Relaxed structures from a DFT study of As on N's site next to Mn on Ga's site in GaN (P63mc)

They can include metastable forms and reference structures, such as a clean host or a free molecule. Learned potentials proposed many of the starting structures, and made any amorphous part.

A periodic cell (AsGa149MnN149, charge +1, net moment 3 μB), relaxed in DD-r2SCAN (18.4% exact exchange):
300
Lattice="15.8551 0 0 -7.9275 13.7309 0 0 0 15.4707" pbc="T T T"
Ga -0.002 1.816 0.001
Ga 3.167 1.829 0.004
Ga 6.342 1.84 -0.001
Ga 9.514 1.84 -0.002
Ga 12.685 1.827 0.002
Ga -1.61 4.512 0.007
Ga 1.614 4.508 0.01
Ga 4.764 4.573 -0.001
Ga 7.93 4.579 -0.001
Ga -3.173 7.323 0.006
Ga 3.181 7.314 0.009
Ga 6.35 7.32 -0.002
Ga -4.826 10.081 0.007
Ga 4.818 10.075 0.006
Ga 7.925 10.072 0.002
Ga -6.356 12.822 0.001
Ga -0.003 12.829 0.009
Ga 6.348 12.819 0.001
Ga -3.217 12.876 0.01
Ga 3.207 12.867 0.006
Ga 0.009 7.046 0.064
Ga -1.821 10.217 0.064
Ga 1.814 10.202 0.064
N -0.002 1.826 1.944
N 3.167 1.829 1.947
N 6.34 1.833 1.944
N 9.515 1.833 1.943
N 12.684 1.829 1.945
N -1.588 4.565 1.95
N 4.757 4.575 1.944
N 7.929 4.578 1.943
N 11.1 4.577 1.942
N -3.168 7.325 1.948
N 6.344 7.324 1.943
N 9.513 7.325 1.942
N -4.768 10.073 1.95
N 4.764 10.071 1.949
N 7.926 10.071 1.945
N -6.348 12.817 1.944
N 3.176 12.822 1.949
N 6.342 12.816 1.944
N 1.588 4.564 1.952
N 0.002 7.288 1.974
N 3.171 7.322 1.951
N -1.616 10.089 1.973
N 1.611 10.085 1.972
N -3.181 12.825 1.952
N -0.001 12.816 1.951
Ga -0.003 9.153 2.548
Ga 1.583 0.914 2.582
Ga 4.754 0.925 2.585
Ga 7.928 0.925 2.577
Ga 11.099 0.922 2.584
Ga 14.268 0.914 2.581
Ga -0.001 3.652 2.584
Ga 3.178 3.655 2.585
Ga 6.345 3.664 2.578
Ga 9.513 3.664 2.578
Ga 12.678 3.655 2.584
Ga -1.602 6.391 2.599
Ga 1.603 6.389 2.601
Ga 4.764 6.404 2.577
Ga 7.929 6.407 2.578
Ga 11.094 6.406 2.576
Ga -3.194 9.149 2.599
Ga 3.191 9.147 2.6
Ga 6.348 9.151 2.584
Ga 9.504 9.152 2.584
Ga -4.766 11.905 2.584
Ga -1.593 11.925 2.601
Ga 1.589 11.922 2.6
Ga 4.76 11.903 2.583
Ga 7.925 11.901 2.581
N 1.584 0.915 4.524
N 4.757 0.92 4.526
N 7.928 0.92 4.52
N 11.097 0.917 4.526
N 14.268 0.914 4.524
N -0.001 3.658 4.525
N 3.174 3.66 4.526
N 6.344 3.663 4.522
N 9.513 3.663 4.522
N 12.681 3.66 4.525
N -1.59 6.404 4.536
N 1.589 6.403 4.537
N 4.76 6.406 4.52
N 7.928 6.408 4.522
N 11.096 6.407 4.52
N -3.177 9.153 4.536
N -0.002 9.153 4.504
N 3.173 9.152 4.536
N 6.342 9.153 4.526
N 9.509 9.153 4.525
N -4.761 11.902 4.525
N -1.588 11.906 4.537
N 1.585 11.904 4.536
N 4.756 11.9 4.525
N 7.925 11.9 4.524
Ga -0.002 1.827 5.158
Ga 3.169 1.83 5.158
Ga 6.342 1.835 5.157
Ga 9.513 1.835 5.157
Ga 12.683 1.83 5.159
Ga -1.587 4.568 5.158
Ga 1.586 4.567 5.157
Ga 4.76 4.576 5.157
Ga 7.928 4.578 5.156
Ga 11.097 4.577 5.157
Ga -3.179 7.319 5.158
Ga 0 7.324 5.152
Ga 3.18 7.318 5.157
Ga 6.345 7.322 5.157
Ga 9.512 7.322 5.157
Ga -4.766 10.073 5.158
Ga -1.586 10.069 5.152
Ga 1.581 10.067 5.154
Ga 4.762 10.072 5.159
Ga 7.926 10.07 5.159
Ga -6.347 12.817 5.158
Ga -3.18 12.822 5.157
Ga 0 12.826 5.157
Ga 3.175 12.82 5.159
Ga 6.342 12.816 5.158
N -0.002 1.828 7.101
N 3.169 1.83 7.1
N 6.342 1.833 7.1
N 9.513 1.833 7.101
N 12.683 1.829 7.102
N -1.586 4.57 7.099
N 1.586 4.568 7.097
N 4.758 4.577 7.1
N 7.929 4.578 7.1
N 11.099 4.578 7.102
N -3.175 7.321 7.099
N 0 7.323 7.107
N 3.178 7.32 7.097
N 6.344 7.323 7.101
N 9.514 7.323 7.102
N -4.764 10.073 7.099
N -1.586 10.07 7.107
N 1.579 10.066 7.11
N 4.758 10.071 7.101
N 7.925 10.07 7.102
N -6.346 12.816 7.101
N -3.179 12.821 7.097
N 0 12.824 7.097
N 3.173 12.817 7.101
N 6.34 12.815 7.101
Ga 1.584 0.915 7.733
Ga 4.755 0.921 7.731
Ga 7.927 0.924 7.735
Ga 11.097 0.918 7.733
Ga 14.268 0.914 7.734
Ga 0 3.656 7.732
Ga 3.175 3.658 7.731
Ga 6.344 3.663 7.734
Ga 9.513 3.664 7.734
Ga 12.681 3.658 7.733
Ga -1.595 6.398 7.716
Ga 1.598 6.396 7.711
Ga 4.763 6.404 7.735
Ga 7.929 6.407 7.734
Ga 11.095 6.406 7.736
Ga 3.179 9.148 7.718
Ga -3.185 9.151 7.716
Ga -0.006 9.151 7.731
Ga 6.343 9.152 7.733
Ga 9.508 9.154 7.733
Ga -4.762 11.904 7.732
Ga -1.59 11.918 7.711
Ga 1.584 11.911 7.718
Ga 4.757 11.901 7.733
Ga 7.925 11.901 7.734
N 1.584 0.915 9.677
N 4.757 0.925 9.674
N 7.928 0.921 9.68
N 11.096 0.916 9.678
N 14.267 0.913 9.677
N 0.001 3.658 9.676
N 3.179 3.658 9.674
N 6.346 3.664 9.678
N 9.515 3.665 9.679
N 12.681 3.657 9.677
N -1.599 6.392 9.662
N 1.61 6.386 9.653
N 4.762 6.406 9.68
N 7.931 6.409 9.679
N 11.102 6.41 9.682
N -0.014 9.146 9.728
N 3.181 9.144 9.665
N -3.191 9.151 9.662
N 6.341 9.152 9.678
N 9.507 9.154 9.677
N -4.76 11.904 9.676
N -1.592 11.933 9.653
N 1.582 11.914 9.665
N 4.753 11.898 9.678
N 7.924 11.9 9.677
Ga 0.012 7.248 10.234
Ga -1.645 10.118 10.234
Ga 1.62 10.09 10.237
Ga -0.002 1.825 10.31
Ga 3.169 1.83 10.307
Ga 6.342 1.837 10.311
Ga 9.514 1.836 10.312
Ga 12.683 1.828 10.308
Ga -1.589 4.561 10.307
Ga 1.594 4.557 10.307
Ga 4.761 4.575 10.311
Ga 7.93 4.579 10.312
Ga 11.099 4.578 10.312
Ga -3.17 7.324 10.309
Ga 3.179 7.314 10.309
Ga 6.347 7.322 10.312
Ga 9.514 7.324 10.312
Ga -4.772 10.075 10.307
Ga 4.763 10.07 10.308
Ga 7.924 10.071 10.308
Ga -6.348 12.817 10.31
Ga -3.185 12.833 10.307
Ga -0.004 12.828 10.309
Ga 3.174 12.822 10.308
Ga 6.34 12.815 10.311
N 3.165 1.828 12.25
N 1.596 4.547 12.25
N 0.053 7.24 12.192
N 1.581 10.068 12.205
N -1.63 10.158 12.192
N -3.192 12.84 12.25
N -0.005 1.823 12.254
N 6.342 1.836 12.256
N 9.515 1.835 12.256
N 12.683 1.826 12.252
N -1.582 4.568 12.252
N 4.76 4.576 12.256
N 7.933 4.58 12.255
N 11.105 4.583 12.257
N -3.147 7.338 12.262
N 3.173 7.315 12.259
N 6.346 7.323 12.256
N 9.522 7.326 12.257
N -4.762 10.078 12.252
N 4.745 10.067 12.253
N 7.922 10.072 12.252
N -6.351 12.816 12.254
N -0.007 12.823 12.259
N 3.163 12.808 12.253
N 6.334 12.812 12.255
Mn -0.057 9.121 12.35
Ga 1.583 0.914 12.888
Ga 4.75 0.933 12.888
Ga 7.928 0.93 12.894
Ga 11.097 0.918 12.887
Ga 14.266 0.911 12.889
Ga 0.004 3.648 12.89
Ga 3.183 3.648 12.888
Ga 6.349 3.666 12.891
Ga 9.517 3.668 12.891
Ga 12.681 3.654 12.887
Ga -1.584 6.386 12.899
Ga 1.622 6.358 12.899
Ga 4.769 6.402 12.894
Ga 7.934 6.409 12.891
Ga 11.106 6.412 12.893
Ga 3.178 9.135 12.897
Ga -3.19 9.167 12.899
Ga 6.343 9.152 12.887
Ga 9.505 9.156 12.887
Ga -4.766 11.911 12.89
Ga 1.572 11.917 12.897
Ga 4.753 11.899 12.892
Ga 7.922 11.9 12.889
Ga -1.61 11.957 12.899
As -0.012 9.147 14.623
N 1.584 0.915 14.834
N 4.748 0.946 14.831
N 7.928 0.924 14.838
N 11.104 0.939 14.829
N 14.267 0.913 14.834
N 0.001 3.644 14.838
N 3.193 3.64 14.831
N 12.666 3.64 14.829
N 6.349 3.666 14.834
N 9.513 3.666 14.834
N -1.625 6.324 14.837
N 1.637 6.316 14.84
N 4.764 6.405 14.838
N 7.931 6.406 14.834
N 11.101 6.409 14.836
N 6.365 9.148 14.829
N 9.486 9.15 14.829
N -3.264 9.163 14.837
N 3.257 9.153 14.837
N -4.771 11.911 14.838
N 4.764 11.905 14.838
N 7.924 11.9 14.834
N -1.639 11.991 14.84
N 1.627 11.976 14.837
Ga 11.096 4.577 15.468
Ga 9.511 7.322 15.468

A periodic cell (AsGa149MnN149, net moment 4 μB), relaxed in DD-r2SCAN (18.4% exact exchange):
300
Lattice="15.8551 0 0 -7.9275 13.7309 0 0 0 15.4707" pbc="T T T"
Ga -0.001 1.82 -0.001
Ga 3.168 1.83 0.003
Ga 12.686 1.829 0.003
Ga -1.612 4.517 0.005
Ga 1.611 4.517 0.005
Ga 7.927 4.577 -0.001
Ga -0.001 7.069 0.05
Ga -3.175 7.321 0
Ga 3.174 7.321 0
Ga -4.822 10.077 0.005
Ga 4.82 10.077 0.005
Ga 7.927 10.072 0.003
Ga -1.806 10.197 0.05
Ga 1.805 10.197 0.05
Ga -6.352 12.821 -0.001
Ga -0.001 12.82 0
Ga 6.35 12.821 -0.001
Ga -3.21 12.868 0.005
Ga 3.209 12.868 0.005
N -0.001 1.827 1.944
N 3.168 1.83 1.948
N 6.34 1.832 1.944
N 9.514 1.832 1.944
N 12.686 1.829 1.948
N 4.756 4.575 1.944
N 7.927 4.577 1.944
N 11.097 4.575 1.944
N -3.171 7.324 1.949
N 3.17 7.324 1.949
N 6.343 7.324 1.944
N 9.511 7.324 1.944
N 7.927 10.072 1.948
N -6.346 12.818 1.944
N -0.001 12.815 1.949
N 6.345 12.818 1.944
N -1.589 4.565 1.951
N 1.588 4.565 1.951
N -0.001 7.288 1.971
N -4.77 10.073 1.951
N -1.617 10.087 1.971
N 1.616 10.087 1.971
N 4.768 10.073 1.951
N -3.181 12.825 1.951
N 3.179 12.825 1.951
Ga -0.001 9.154 2.538
Ga 1.584 0.915 2.581
Ga 4.754 0.923 2.583
Ga 7.927 0.92 2.574
Ga 11.099 0.923 2.583
Ga 14.27 0.915 2.581
Ga -0.001 3.654 2.581
Ga 3.176 3.657 2.583
Ga 6.343 3.662 2.577
Ga 9.511 3.662 2.577
Ga 12.678 3.657 2.583
Ga -1.6 6.393 2.596
Ga 1.598 6.393 2.596
Ga 4.76 6.405 2.574
Ga 7.927 6.407 2.577
Ga 11.094 6.405 2.574
Ga -3.191 9.15 2.595
Ga 3.19 9.15 2.596
Ga 6.348 9.152 2.583
Ga 9.505 9.152 2.583
Ga -4.764 11.904 2.581
Ga -1.592 11.919 2.596
Ga 1.591 11.919 2.596
Ga 4.762 11.904 2.581
Ga 7.927 11.902 2.581
N 1.585 0.915 4.524
N 4.756 0.919 4.525
N 7.927 0.92 4.519
N 11.097 0.919 4.525
N 14.269 0.915 4.524
N -0.001 3.658 4.524
N 3.173 3.661 4.525
N 6.342 3.662 4.522
N 9.511 3.662 4.522
N 12.68 3.661 4.525
N -1.589 6.405 4.535
N 1.587 6.405 4.535
N 4.76 6.406 4.519
N 7.927 6.407 4.522
N 11.094 6.406 4.519
N -3.176 9.153 4.535
N -0.001 9.154 4.5
N 3.174 9.153 4.535
N 6.344 9.152 4.525
N 9.51 9.152 4.525
N -4.76 11.902 4.524
N -1.588 11.904 4.535
N 1.586 11.904 4.535
N 4.759 11.902 4.524
N 7.927 11.9 4.524
Ga -0.001 1.829 5.159
Ga 3.17 1.831 5.158
Ga 6.342 1.833 5.157
Ga 9.511 1.833 5.157
Ga 12.684 1.831 5.158
Ga -1.587 4.57 5.156
Ga 1.585 4.57 5.156
Ga 4.758 4.577 5.157
Ga 7.927 4.577 5.156
Ga 11.095 4.577 5.157
Ga -3.179 7.319 5.155
Ga -0.001 7.329 5.155
Ga 3.178 7.319 5.155
Ga 6.343 7.321 5.157
Ga 9.511 7.321 5.157
Ga -4.764 10.073 5.156
Ga -1.581 10.067 5.155
Ga 1.58 10.067 5.155
Ga 4.762 10.073 5.156
Ga 7.927 10.07 5.158
Ga -6.345 12.817 5.159
Ga -3.178 12.82 5.156
Ga -0.001 12.824 5.155
Ga 3.176 12.82 5.156
Ga 6.343 12.817 5.159
N -0.001 1.829 7.101
N 3.169 1.83 7.1
N 6.342 1.832 7.1
N 9.512 1.832 7.1
N 12.684 1.83 7.1
N -1.586 4.57 7.096
N 1.585 4.57 7.096
N 4.757 4.577 7.1
N 7.927 4.577 7.1
N 11.096 4.577 7.1
N -3.179 7.319 7.092
N -0.001 7.33 7.112
N 3.178 7.319 7.092
N 6.342 7.322 7.1
N 9.511 7.322 7.1
N -4.764 10.073 7.096
N -1.581 10.066 7.112
N 1.579 10.066 7.112
N 4.762 10.073 7.096
N 7.927 10.071 7.1
N -6.344 12.816 7.101
N -3.178 12.819 7.096
N -0.001 12.824 7.092
N 3.177 12.819 7.096
N 6.343 12.816 7.101
Ga 1.584 0.915 7.735
Ga 4.755 0.919 7.733
Ga 7.927 0.92 7.737
Ga 11.098 0.919 7.733
Ga 14.269 0.915 7.735
Ga -0.001 3.659 7.735
Ga 3.173 3.66 7.733
Ga 6.342 3.662 7.735
Ga 9.512 3.662 7.735
Ga 12.681 3.66 7.733
Ga -1.597 6.4 7.716
Ga 1.596 6.4 7.716
Ga 4.76 6.406 7.737
Ga 7.927 6.407 7.735
Ga 11.094 6.406 7.737
Ga -3.184 9.149 7.716
Ga 3.183 9.149 7.716
Ga 6.344 9.153 7.733
Ga 9.509 9.153 7.733
Ga -4.76 11.902 7.735
Ga -1.588 11.914 7.716
Ga 1.586 11.914 7.716
Ga 4.758 11.902 7.735
Ga 7.927 11.901 7.735
Ga -0.001 9.154 7.765
N 1.585 0.915 9.677
N 4.755 0.923 9.674
N 7.927 0.919 9.68
N 11.098 0.923 9.674
N 14.269 0.915 9.677
N -0.001 3.66 9.677
N 3.176 3.658 9.674
N 6.343 3.662 9.678
N 9.511 3.662 9.678
N 12.677 3.658 9.674
N -1.61 6.388 9.651
N 1.609 6.388 9.651
N 4.759 6.406 9.68
N 7.927 6.406 9.678
N 11.094 6.406 9.68
N -3.201 9.143 9.651
N 3.199 9.143 9.651
N 6.348 9.151 9.674
N 9.506 9.151 9.674
N -4.759 11.901 9.677
N -1.591 11.931 9.651
N 1.59 11.931 9.651
N 4.757 11.901 9.677
N 7.927 11.901 9.677
N -0.001 9.154 9.771
Ga -0.001 1.829 10.313
Ga 3.17 1.831 10.311
Ga 6.341 1.833 10.314
Ga 9.512 1.833 10.314
Ga 12.684 1.831 10.311
Ga -1.594 4.563 10.313
Ga 1.592 4.563 10.313
Ga 4.758 4.576 10.314
Ga 7.927 4.577 10.313
Ga 11.096 4.576 10.314
Ga -0.001 7.233 10.262
Ga -3.175 7.321 10.313
Ga 3.174 7.321 10.313
Ga 6.343 7.322 10.314
Ga 9.51 7.322 10.314
Ga -4.773 10.07 10.313
Ga -1.664 10.114 10.262
Ga 1.663 10.114 10.262
Ga 4.772 10.07 10.313
Ga 7.927 10.07 10.311
Ga -6.344 12.817 10.313
Ga -3.18 12.829 10.313
Ga -0.001 12.819 10.313
Ga 3.179 12.829 10.313
Ga 6.343 12.817 10.313
N -0.001 7.164 12.181
N -1.724 10.149 12.181
N 1.723 10.149 12.181
N -0.001 1.826 12.256
N 3.168 1.829 12.252
N 6.342 1.834 12.258
N 9.511 1.834 12.258
N 12.686 1.829 12.252
N -1.599 4.547 12.253
N 1.598 4.547 12.253
N 4.758 4.577 12.258
N 7.927 4.577 12.256
N 11.095 4.577 12.258
N -3.17 7.324 12.26
N 3.168 7.324 12.26
N 6.343 7.321 12.258
N 9.511 7.321 12.258
Mn -0.001 9.154 12.294
N -4.79 10.073 12.253
N 4.788 10.073 12.253
N 7.927 10.072 12.252
N -6.347 12.818 12.256
N -3.191 12.842 12.253
N -0.001 12.813 12.26
N 3.19 12.842 12.253
N 6.346 12.818 12.256
Ga 1.585 0.916 12.888
Ga 4.751 0.927 12.889
Ga 7.927 0.915 12.892
Ga 11.103 0.927 12.889
Ga 14.269 0.916 12.888
Ga -0.001 3.656 12.887
Ga 3.178 3.651 12.889
Ga 6.344 3.663 12.891
Ga 9.51 3.663 12.891
Ga 12.676 3.651 12.889
Ga -1.59 6.38 12.888
Ga 1.589 6.38 12.888
Ga 4.756 6.408 12.892
Ga 7.927 6.405 12.891
Ga 11.098 6.408 12.892
Ga -3.198 9.164 12.888
Ga 3.196 9.164 12.888
Ga 6.354 9.153 12.889
Ga 9.5 9.153 12.889
Ga -4.762 11.903 12.887
Ga -1.608 11.918 12.888
Ga 1.606 11.918 12.888
Ga 4.761 11.903 12.887
Ga 7.927 11.9 12.888
As -0.001 9.154 14.596
N 1.585 0.916 14.835
N 4.747 0.944 14.833
N 7.927 0.922 14.838
N 11.106 0.944 14.833
N 14.269 0.916 14.835
N -0.001 3.646 14.838
N 3.191 3.64 14.833
N 12.663 3.64 14.833
N 6.345 3.664 14.836
N 9.508 3.664 14.836
N -1.634 6.321 14.838
N 1.633 6.321 14.838
N 4.761 6.405 14.838
N 7.927 6.403 14.836
N 11.092 6.405 14.838
N 6.37 9.147 14.833
N 9.483 9.147 14.833
N -3.271 9.156 14.838
N 3.269 9.156 14.838
N -4.771 11.908 14.838
N 4.77 11.908 14.838
N 7.927 11.9 14.835
N -1.638 11.985 14.838
N 1.636 11.985 14.838
Ga 6.342 1.836 15.468
Ga 9.512 1.836 15.468
Ga 4.761 4.575 15.468
Ga 11.093 4.575 15.468
Ga 6.346 7.32 15.468
Ga 9.508 7.32 15.468

A periodic cell (AsGa149MnN149, charge -1, net moment 5 μB), relaxed in DD-r2SCAN (18.4% exact exchange):
300
Lattice="15.8551 0 0 -7.9275 13.7309 0 0 0 15.4707" pbc="T T T"
Ga 3.168 1.83 0.002
Ga 12.685 1.83 0.002
Ga -1.611 4.523 0
Ga 1.609 4.523 0
Ga -4.817 10.076 0
Ga 4.814 10.076 0
Ga 7.926 10.072 0.002
Ga -3.207 12.864 0
Ga 3.204 12.864 0
Ga -0.002 7.086 0.08
Ga -1.793 10.188 0.08
Ga 1.79 10.189 0.08
N -0.001 1.826 1.944
N 3.167 1.829 1.948
N 6.339 1.833 1.943
N 9.513 1.833 1.943
N 12.686 1.829 1.948
N -1.593 4.56 1.95
N 1.59 4.56 1.95
N 4.757 4.575 1.943
N 7.926 4.577 1.944
N 11.096 4.575 1.943
N -3.173 7.323 1.948
N 3.17 7.323 1.948
N 6.344 7.323 1.943
N 9.509 7.323 1.943
N -4.776 10.073 1.95
N 4.773 10.073 1.95
N 7.926 10.073 1.948
N -6.348 12.818 1.944
N -3.185 12.829 1.95
N -0.001 12.816 1.948
N 3.182 12.829 1.95
N 6.345 12.818 1.944
N -0.001 7.265 2.012
N -1.638 10.099 2.011
N 1.635 10.099 2.012
Ga -0.001 9.154 2.513
Ga 1.583 0.915 2.58
Ga 4.753 0.923 2.581
Ga 7.926 0.919 2.571
Ga 11.099 0.923 2.581
Ga 14.27 0.915 2.58
Ga -0.001 3.655 2.578
Ga 3.175 3.656 2.581
Ga 6.342 3.662 2.576
Ga 9.511 3.662 2.576
Ga 12.677 3.656 2.581
Ga -1.605 6.388 2.601
Ga 1.602 6.388 2.601
Ga 4.758 6.406 2.571
Ga 7.926 6.407 2.576
Ga 11.094 6.406 2.571
Ga -3.199 9.149 2.601
Ga 3.196 9.149 2.601
Ga 6.348 9.152 2.581
Ga 9.504 9.152 2.581
Ga -4.764 11.904 2.578
Ga -1.596 11.926 2.601
Ga 1.593 11.926 2.601
Ga 4.761 11.904 2.578
Ga 7.926 11.902 2.58
N 1.584 0.916 4.524
N 4.755 0.921 4.524
N 7.926 0.924 4.516
N 11.097 0.921 4.524
N 14.268 0.915 4.524
N -0.001 3.657 4.522
N 3.174 3.659 4.524
N 6.342 3.663 4.522
N 9.51 3.663 4.522
N 12.678 3.659 4.524
N -1.597 6.399 4.538
N 1.594 6.399 4.538
N 4.763 6.404 4.516
N 7.926 6.407 4.522
N 11.09 6.404 4.516
N -3.185 9.15 4.538
N 3.183 9.15 4.538
N -0.001 9.154 4.489
N 6.345 9.152 4.524
N 9.507 9.152 4.524
N -4.762 11.903 4.522
N -1.59 11.914 4.538
N 1.587 11.914 4.538
N 4.759 11.903 4.522
N 7.926 11.901 4.524
Ga -0.001 7.328 5.137
Ga -1.583 10.067 5.137
Ga 1.58 10.067 5.137
Ga -0.001 1.829 5.159
Ga 3.169 1.831 5.159
Ga 6.342 1.833 5.157
Ga 9.511 1.833 5.157
Ga 12.683 1.831 5.159
Ga -1.588 4.568 5.157
Ga 1.585 4.568 5.157
Ga 4.758 4.577 5.157
Ga 7.926 4.577 5.156
Ga 11.095 4.577 5.157
Ga -3.183 7.317 5.155
Ga 3.18 7.317 5.154
Ga 6.342 7.321 5.157
Ga 9.51 7.321 5.157
Ga -4.767 10.073 5.157
Ga 4.764 10.073 5.157
Ga 7.926 10.07 5.159
Ga -6.345 12.817 5.159
Ga -3.18 12.821 5.157
Ga -0.001 12.828 5.155
Ga 3.177 12.821 5.157
Ga 6.342 12.817 5.159
N -0.001 1.829 7.101
N 3.169 1.83 7.101
N 6.341 1.833 7.1
N 9.511 1.833 7.1
N 12.684 1.83 7.101
N -1.588 4.566 7.094
N 1.585 4.566 7.094
N 4.757 4.576 7.1
N 7.926 4.577 7.1
N 11.096 4.576 7.1
N -3.183 7.317 7.087
N -0.001 7.321 7.086
N 3.181 7.317 7.087
N 6.342 7.322 7.1
N 9.51 7.322 7.1
N -4.768 10.075 7.094
N -1.589 10.071 7.086
N 1.586 10.071 7.086
N 4.765 10.075 7.094
N 7.926 10.071 7.101
N -6.345 12.817 7.101
N -3.182 12.822 7.094
N -0.001 12.828 7.087
N 3.179 12.822 7.094
N 6.342 12.817 7.101
Ga 1.584 0.915 7.737
Ga 4.755 0.917 7.736
Ga 7.926 0.919 7.739
Ga 11.097 0.917 7.736
Ga 14.268 0.915 7.737
Ga -0.001 3.66 7.737
Ga 3.171 3.661 7.736
Ga 6.341 3.662 7.737
Ga 9.512 3.662 7.737
Ga 12.681 3.661 7.736
Ga -1.596 6.402 7.707
Ga 1.593 6.402 7.707
Ga 4.758 6.406 7.739
Ga 7.926 6.408 7.737
Ga 11.094 6.406 7.739
Ga -3.182 9.149 7.707
Ga 3.18 9.149 7.707
Ga -0.001 9.154 7.726
Ga 6.342 9.154 7.736
Ga 9.51 9.153 7.736
Ga -4.759 11.901 7.737
Ga -1.588 11.911 7.707
Ga 1.585 11.911 7.707
Ga 4.757 11.901 7.737
Ga 7.926 11.9 7.737
N -1.614 6.389 9.635
N 1.611 6.389 9.635
N -3.203 9.14 9.635
N 3.2 9.14 9.635
N -1.59 11.933 9.635
N 1.587 11.933 9.635
N 1.584 0.915 9.678
N 4.755 0.922 9.675
N 7.926 0.921 9.68
N 11.098 0.922 9.675
N 14.269 0.915 9.678
N -0.001 3.661 9.677
N 3.175 3.658 9.675
N 6.342 3.662 9.679
N 9.511 3.662 9.679
N 12.677 3.658 9.675
N 4.76 6.405 9.68
N 7.926 6.407 9.679
N 11.093 6.405 9.68
N -0.001 9.154 9.677
N 6.346 9.152 9.675
N 9.506 9.152 9.675
N -4.758 11.901 9.678
N 4.756 11.901 9.677
N 7.926 11.901 9.678
Ga -0.001 7.257 10.245
Ga -1.644 10.103 10.245
Ga 1.642 10.103 10.245
Ga -0.001 1.832 10.315
Ga 3.17 1.831 10.313
Ga 6.341 1.831 10.315
Ga 9.512 1.831 10.315
Ga 12.682 1.831 10.313
Ga -1.592 4.574 10.315
Ga 1.589 4.574 10.315
Ga 4.756 4.577 10.315
Ga 7.926 4.577 10.313
Ga 11.097 4.577 10.315
Ga -3.17 7.325 10.308
Ga 3.167 7.325 10.308
Ga 6.341 7.323 10.315
Ga 9.511 7.323 10.315
Ga -4.763 10.067 10.315
Ga 4.76 10.067 10.315
Ga 7.926 10.069 10.313
Ga -6.343 12.815 10.315
Ga -3.173 12.822 10.315
Ga -0.001 12.812 10.308
Ga 3.17 12.822 10.315
Ga 6.34 12.815 10.315
N -0.001 7.115 12.132
N -1.767 10.174 12.132
N 1.764 10.174 12.132
N -0.001 1.825 12.256
N 3.168 1.83 12.253
N 6.343 1.835 12.259
N 9.51 1.835 12.259
N 12.685 1.83 12.253
N -1.605 4.543 12.253
N 1.602 4.543 12.253
N 4.759 4.577 12.259
N 7.926 4.577 12.256
N 11.093 4.577 12.259
N -3.17 7.325 12.256
N 3.167 7.325 12.256
N 6.343 7.32 12.259
N 9.509 7.32 12.259
Mn -0.001 9.154 12.345
N -4.797 10.071 12.253
N 4.794 10.071 12.253
N 7.926 10.072 12.253
N -6.348 12.819 12.256
N -3.193 12.849 12.253
N -0.001 12.812 12.256
N 3.191 12.849 12.253
N 6.346 12.819 12.256
Ga 1.585 0.916 12.887
Ga 4.751 0.926 12.889
Ga 7.926 0.908 12.891
Ga 11.102 0.926 12.889
Ga 14.268 0.916 12.887
Ga -0.001 3.661 12.883
Ga 3.177 3.653 12.889
Ga 6.343 3.663 12.891
Ga 9.51 3.663 12.891
Ga 12.676 3.653 12.889
Ga -1.575 6.39 12.882
Ga 1.573 6.39 12.882
Ga 4.748 6.412 12.891
Ga 7.926 6.405 12.891
Ga 11.104 6.412 12.891
Ga -3.183 9.173 12.882
Ga 3.18 9.173 12.882
Ga 6.352 9.153 12.889
Ga 9.5 9.153 12.889
Ga -4.759 11.901 12.883
Ga -1.608 11.899 12.882
Ga 1.606 11.9 12.882
Ga 4.756 11.901 12.883
Ga 7.926 11.9 12.887
As -0.001 9.154 14.693
N 1.584 0.916 14.835
N 4.746 0.945 14.834
N 7.926 0.92 14.838
N 11.106 0.945 14.834
N 14.268 0.916 14.835
N -0.001 3.644 14.837
N 3.191 3.639 14.834
N 12.661 3.639 14.834
N 6.345 3.664 14.836
N 9.508 3.664 14.836
N -1.63 6.321 14.838
N 1.627 6.321 14.838
N 4.759 6.406 14.838
N 7.926 6.403 14.836
N 11.094 6.406 14.838
N 6.371 9.147 14.834
N 9.481 9.147 14.834
N -3.27 9.161 14.838
N 3.267 9.161 14.838
N -4.773 11.909 14.837
N 4.77 11.909 14.837
N 7.926 11.901 14.835
N -1.641 11.981 14.838
N 1.638 11.981 14.838
Ga -0.001 1.822 15.468
Ga 6.342 1.834 15.466
Ga 9.51 1.834 15.466
Ga 4.758 4.577 15.466
Ga 7.926 4.577 15.468
Ga 11.094 4.577 15.466
Ga -3.166 7.327 15.464
Ga 3.163 7.327 15.464
Ga 6.342 7.321 15.466
Ga 9.51 7.321 15.466
Ga -6.351 12.82 15.468
Ga -0.001 12.808 15.464
Ga 6.349 12.82 15.468
